yttrium bismuth chloride YBiCl6 (R3), (0001) surface, against: GaAs; HSE06, with the vacuum from r²SCAN+rVV10; ionization energy I from DFT-HSE06 8.45 eV; electron affinity χ calculated with HSE06 3.31 eV
ScSBr (Pmmn), (001) surface; HSE06, with the vacuum from r²SCAN+rVV10; ionization energy I from DFT-HSE06 7.37 eV; electron affinity χ of the lowest-energy surface calculated with HSE06 4.24 eV
Na-Ba-Bi compound NaBaBi (P-62m), (10-10) surface; HSE06, with the vacuum from r²SCAN+rVV10; ionization energy I from DFT-HSE06 2.82 eV; electron affinity χ calculated with HSE06 1.92 eV
vacancy-ordered double perovskite Cs2ZrBr6 (Fm-3m), (111) surface, against: CdTe; HSE06, with the vacuum from r²SCAN+rVV10; ionization energy I from DFT-HSE06 6.95 eV; electron affinity χ calculated with HSE06 3.11 eV
2H-AuAlO2 (P63/mmc), (10-10) surface, against: TiO2; HSE06, with the vacuum from r²SCAN+rVV10; ionization energy I from DFT-HSE06 5.47 eV; electron affinity χ calculated with HSE06 3.68 eV
RuSi4P4 (P1), (101) surface; HSE06, with the vacuum from r²SCAN+rVV10; ionization energy I from DFT-HSE06 5.92 eV; electron affinity χ calculated with HSE06 3.69 eV
HgZn2F6 (Pnma), (100) surface; HSE06, with the vacuum from r²SCAN+rVV10; ionization energy I from DFT-HSE06 9.02 eV; electron affinity χ calculated with HSE06 4.75 eV
TlLaO2 (P-3m1), (0001) surface; HSE06, with the vacuum from r²SCAN; ionization energy I from DFT-HSE06 5.15 eV; electron affinity χ calculated with HSE06 2.36 eV
zinc aluminum telluride ZnAl2Te4 (I-4), (100) surface; HSE06, with the vacuum from r²SCAN+rVV10; ionization energy I from DFT-HSE06 6.26 eV; electron affinity χ of the lowest-energy surface calculated with HSE06 3.97 eV
Th3O4NF (P3m1), (11-20) surface; HSE06, with the vacuum from r²SCAN; ionization energy I from DFT-HSE06 4.42 eV; electron affinity χ calculated with HSE06 -0.02 eV
BeThAsN (R-3m), (0001) surface; HSE06, with the vacuum from r²SCAN+rVV10; ionization energy I from DFT-HSE06 5.48 eV; electron affinity χ of the lowest-energy surface calculated with HSE06 3.94 eV
CdSiP2 (I-42d), (110) surface; HSE06, with the vacuum from r²SCAN+rVV10; ionization energy I from DFT-HSE06 5.81 eV; electron affinity χ calculated with HSE06 3.83 eV
Li2PtCl6 (R-3), (0001) surface; HSE06, with the vacuum from r²SCAN+rVV10; ionization energy I from DFT-HSE06 8.54 eV; electron affinity χ of the lowest-energy surface calculated with HSE06 4.97 eV
ZnAl3As3I2 (C2221), (010) surface; HSE06, with the vacuum from r²SCAN+rVV10; ionization energy I from DFT-HSE06 5.68 eV; electron affinity χ calculated with HSE06 3.12 eV
MgSeO3 (R-3), (0001) surface; HSE06, with the vacuum from r²SCAN+rVV10; ionization energy I from DFT-HSE06 6.42 eV; electron affinity χ of the lowest-energy surface calculated with HSE06 0.81 eV
ZnTl2O2Cl4 (C2/m), (001) surface; HSE06, with the vacuum from r²SCAN+rVV10; ionization energy I from DFT-HSE06 8.43 eV; electron affinity χ of the lowest-energy surface calculated with HSE06 5.78 eV
Nb2TeSe2O13 (C2), (001) surface; HSE06, with the vacuum from r²SCAN+rVV10; ionization energy I from DFT-HSE06 9.85 eV; electron affinity χ of the lowest-energy surface calculated with HSE06 5.66 eV
CdAs2O6 (P-31m), (10-11) surface; HSE06, with the vacuum from r²SCAN+rVV10; ionization energy I from DFT-HSE06 9.26 eV; electron affinity χ calculated with HSE06 5.02 eV
MgPbGe2Cl14 (P-31c), (0001) surface; HSE06, with the vacuum from r²SCAN+rVV10; ionization energy I from DFT-HSE06 9.04 eV; electron affinity χ of the lowest-energy surface calculated with HSE06 6.09 eV
InSbO4 (I41md), (100) surface; HSE06, with the vacuum from r²SCAN+rVV10; ionization energy I from DFT-HSE06 8.81 eV; electron affinity χ calculated with HSE06 6.54 eV
silver copper aluminum telluride AgCuAl2Te4 (I-42m), (001) surface; HSE06, with the vacuum from r²SCAN+rVV10; ionization energy I from DFT-HSE06 5.75 eV; electron affinity χ of the lowest-energy surface calculated with HSE06 4.10 eV
Al3TlP2S2 (I-4m2), (001) surface; HSE06, with the vacuum from r²SCAN+rVV10; ionization energy I from DFT-HSE06 4.36 eV; electron affinity χ of the lowest-energy surface calculated with HSE06 1.85 eV
Al2ZnSb2I2 (P-4m2), (001) surface; HSE06, with the vacuum from r²SCAN+rVV10; ionization energy I from DFT-HSE06 4.58 eV; electron affinity χ calculated with HSE06 3.38 eV
PbTlPO4 (Pnma), (001) surface, against: CdTe; HSE06, with the vacuum from r²SCAN+rVV10; ionization energy I from DFT-HSE06 6.23 eV; electron affinity χ calculated with HSE06 1.61 eV